Simulation summary

Formula	Symmetry	Case	Theory	Remark	Result
In-Ga-Zn oxide (amorphous, 1:1:2 metal atomic ratio)	-	Ga atom (with a share of the trapped electrons; neighbours O at 1.84, 1.89 and 1.93 Å; nearest metal Ga at 2.44 Å; 1.74 Å from the defect) at an O vacancy holding one H (charge -1; as H on metal; the missing O was bonded to 2 Ga and 1 Zn; nearest metals Ga at 1.5 Å, Ga at 1.7 Å, Zn at 2.1 Å, Zn at 3.2 Å and Zn at 3.4 Å)	r2SCAN ΔSCF	not checked against measurements; a learned potential made the glass; metals trap two of the electrons, and in HSE06 such forms are almost never as stable as charge +1; without the cell's charged background, about 0.2 eV higher per unit of positive charge	core-level Ga 2p binding-energy shift (relative to its element's mean in the defect-free film) -0.76 eV
2×1-reconstructed clean Ge(001)	-	reaction SnH4(g) → SnH3* + H* (dissociative adsorption) at the two atoms of one dimer (bare Ge and bare Ge), periodic surface cell, 2.56 nm²	r2SCAN+rVV10	-	zero-point correction to the activation barrier (from the adsorbed state) -0.02 eV; zero-point correction to the transition-state energy (relative to the separated reactants) 0.01 eV; zero-point correction to the adsorption energy before reaction 0.03 eV; zero-point correction to the reaction energy (from the separated reactants to the product) 0.05 eV
α-TeO2	P41212	substitutional Ba on the Te site, chemical potentials referenced to the elemental phases	HSE06	not checked against measurements	formation energy with Fermi level in mid gap -4.18 eV; most stable charge with Fermi level in mid gap -2 e; formation energy with Fermi level at valence band top (charge 0) -2.59 eV; formation energy with Fermi level at valence band top (charge -2) 0.02 eV
freestanding (-111)-oriented monoclinic ZrO2 (P21/c) thin film with a thickness of 6 cation layers	-	2 H2O adsorbed per face, 2 La for Zr and 1 O vacancy per 44 Å² cell, dopants in the middle layers	PBEsol on r2SCAN+rVV10 geometries	not checked against measurements	solution energy (taking up hexagonal La2O3 and giving off monoclinic ZrO2) 0.788 eV per La
[GeCl2(OH)2]²⁻ dissolved in water	-	SS-4 geometry, singlet spin state	B3LYP-D4/C-PCM with no outer waters	-	O-H bond length of the most positive H 0.972 Å; zero-point energy 69.0 kJ/mol; coordination number of Ge 4
reaction Ti(N(CH3)2)2Cl2* → Ti(N(CH3)2)2Cl* + Cl* on Si-terminated C54-TiSi2(111) precovered with 8.8 Si per nm²	-	cell cross-section 1.36 nm^2	rev-vdW-DF2	this method missed its lab check on clean surfaces' barriers; DFT didn't follow the whole path; it binds differently on the clean surface	energy of the transition state less that on the clean surface, both relative to the gas 0.57 eV
In-Ga-Zn oxide (amorphous, 2:1:3 metal atomic ratio)	-	In atom (bonded to 6 O; 3.37 Å from the defect) at interstitial H (charge -1; as H on metal; nearest metals Zn at 1.6 Å, In at 1.9 Å, Zn at 2.4 Å, Zn at 2.5 Å and Ga at 2.9 Å)	r2SCAN	not checked against measurements; a learned potential made the glass; usually not the lowest form at this charge; without the cell's charged background, about 0.2 eV higher per unit of positive charge; with the core hole its sign may differ	initial-state In 1s binding-energy shift (relative to its element's mean in the defect-free film) 0.04 eV; initial-state In 1s binding-energy shift (relative to the same atom without the defect) 0.11 eV
4H-SiC	-	P-F pair (P_C–F_C), 4H polytype, charge +1, spin 1/2, on the quasi-cubic site of C and the quasi-cubic site of C, about C1 symmetry, nucleus: C with 4 Si at 1.87 to 1.89 Å, 4.98 Å from the atom with the most spin	HSE06	-	isotropic ¹³C hyperfine coupling a 27.6 MHz; axial ¹³C hyperfine coupling b (A∥ = a + 2b) 2.33 MHz; net spin on the atom (in its Voronoi cell) 0.026 electrons; net s spin on the atom (in its PAW sphere) 0.004 electrons; net p spin on the atom (in its PAW sphere) 0.012 electrons
aluminum nitride AlN	-	N-Si pair (N_i–Si_Al), charge +1, spin 1/2, about Cs symmetry, nucleus: Al with 4 N at 1.87 to 1.89 Å, 4.21 Å from the atom with the most spin, mean of 2 alike	r2SCAN on HSE06 geometries	-	net spin on the atom (in its Voronoi cell) 0.002 electrons
reaction in which HO2⁻ in water oxidizes the silicon–silicon bond of the Si model cluster SiH2(SiH3)-SiH3	-	microsolvated by 4 additional H2O, c(etchant) = 1 mol/L, oxidation in multiple steps	ωB97M-V/SMD//B3LYP-D4	this method missed its lab check	electronic energy of the reactant complex relative to the separated reactants -21.1 kJ/mol; electronic energy of the first transition state relative to the separated reactants (Si-O forms) -23.3 kJ/mol; electronic energy of the intermediate relative to the separated reactants (with the bond whole) -35.0 kJ/mol; electronic energy of the second transition state relative to the separated reactants (Si-O forms, Si-Si breaks, O-O breaks and H transfer) 6.9 kJ/mol; electronic energy of the product complex relative to the separated reactants -551.0 kJ/mol
cyclo[CCCH2CH2CCHCH2CH2]* → cyclo[CCCH2CH2CCCH2CH2]* + H* on Ir(100)	-	-	harmonic transition-state theory on rev-vdW-DF2	this method missed its lab check on barriers	log10 of the forward rate constant in s⁻¹ (200 °C) 12.9; log10 of the forward rate constant in s⁻¹ (300 °C) 12.9; log10 of the forward rate constant in s⁻¹ (400 °C) 12.9; log10 of the backward rate constant in s⁻¹ (300 °C, per site at unit coverages) 6.9
gas-phase dissociation PCl2(hmds)⁻ → PCl2⁻ + hmds	-	hmds: bis(trimethylsilyl)amido	ωB97M-V//ωB97X-D3(BJ)	not checked against measurements	dissociation energy at 0 K 3.19 eV
Ru(0001) with 1 ML of H in fcc sites	-	C atom (in a molecule with no bond to the surface; bonded to 3 H and Si; one of 3 alike) of intact adsorbed SiMe3(NEt2), coverage = 0.99/nm2	r2SCAN+rVV10	at best metastable, as a reacted form is lower	bond length C-H 1.09 Å; bond length C-Si 1.87 Å; height above the adsorbate-free surface's top heavy atom 6.7 Å
initially clean monoclinic WO3(001) with 2.8 HBr per nm² adsorbed	-	1.08 nm^2 surface supercell	HSE06//r2SCAN+rVV10	-	shift of the vacuum level from the unmodified surface (against the potential deep in the slab) 0.11 eV
indium zinc oxide (amorphous, 2 In per 1 Zn)	-	O atom (bonded to 1 In and 2 Zn; 3.00 Å from the defect) at interstitial H (charge -1; as H on metal; nearest metals Zn at 1.8 Å, In at 1.9 Å, Zn at 2.3 Å, Zn at 2.9 Å and In at 3.5 Å)	r2SCAN	not checked against measurements; a learned potential made the glass; usually not the lowest form at this charge; without the cell's charged background, about 0.2 eV higher per unit of positive charge; with the core hole its sign may differ	initial-state O 1s binding-energy shift (relative to its element's mean in the defect-free film) 0.09 eV; initial-state O 1s binding-energy shift (relative to the same atom without the defect) 0.07 eV
LiF(100)	-	reaction Li* + DME(g) → Li(DME)* (DME = 1,2-dimethoxyethane) at a top Li atom (originally bonded to 5 F), 1.18 nm^2 surface supercell	rev-vdW-DF2//r2SCAN+rVV10	not checked against measurements	reaction energy of the ligand's uptake -0.53 eV
InGaZnO4	P2/m	W on In's site next to a vacancy of In, Ga and Zn ordered in rows, charge -1, spin 1/2, on the In site with 6 O at a mean 2.19 Å and the In site with 6 O at a mean 2.19 Å, about C1 symmetry, nucleus: Ga with 5 O at 1.87 to 2.17 Å, 3.57 Å from the atom with the most spin	PBEsol on HSE06 geometries	sensitive to the k-mesh	quadrupole coupling eQVzz/h of ⁶⁹Ga 13.8 MHz; net spin on the atom (in its Voronoi cell) 0.005 electrons
hafnium zirconium oxide HfZrO4	Pc	Ga-C pair (Ga_Hf–C_O), polar o-phase, (001) planes stacked Hf/Zr/Hf/Zr, q = -3, O site with 2 × d(Hf–O) of 2.12–2.24 Å and 2 × d(Zr–O) of 2.15–2.26 Å	r2SCAN	-	Bader charge of Zr (one atom 3.8 Å from the defect's centre) 2.67 e; Bader charge of Zr (one atom 4.0 Å from the defect's centre) 2.65 e
initially bare Rh(100), after adsorbing 3.5 H per nm²	-	1.15 nm² cell	r2SCAN+rVV10	its electronic state is in doubt; this method missed its lab check on level shifts	work function 5.35 eV; change in work function from the unmodified surface 0.15 eV
the gas-phase reaction LaCp2(SiMe3) → LaCp2 + SiMe3	-	-	a collision-limit estimate on PBE0-D3(BJ)	not checked against measurements	log10 of an upper bound on the high-pressure rate constant in s⁻¹ (200 °C) -4.2; log10 of an upper bound on the high-pressure rate constant in s⁻¹ (300 °C) 0.1; log10 of an upper bound on the high-pressure rate constant in s⁻¹ (400 °C) 3.1
NH2 + bare diamond(100)-(2×1) symmetric-dimer system	-	molecularly adsorbed at 0.99 per nm²	r2SCAN+rVV10	this method missed its lab check	adsorption energy (negative if bound) -3.67 eV
SiHCH3(ads) → CH3(ads) + SiH(ads) on mixed-terminated (Si/Ti) Ti5Si3(0001)	-	-	harmonic transition-state theory on rev-vdW-DF2	this method missed its lab check on barriers; the program warned about an electronic state; the barrier may be too low, as DFT didn't follow the whole path	log10 of the forward rate constant in s⁻¹ (200 °C) 3.0; log10 of the forward rate constant in s⁻¹ (300 °C) 5.0; log10 of the forward rate constant in s⁻¹ (400 °C) 6.3; log10 of the backward rate constant in s⁻¹ (300 °C, per site at unit coverages) 0.3
Ge dangling bond with mixed back-bonding (two Si, one Ge) near SiO2-covered relaxed Si0.5Ge0.5(001)	-	0.5 Å into the Si0.5Ge0.5 from interface 2, total charge 0, reaction: Ge-H → bare Ge + H in a nearby bond	HISS	one path at one site in one model; more than one step, with one saddle converged; the same calculation in HSE06 missed its lab check	forward barrier 2.53 eV
orthorhombic nickel silicide NiSi	Pnma	substitutional K on the Si site	PBEsol on r2SCAN geometries	not checked against measurements	solution energy (against bulk K and bulk Si) 4.90 eV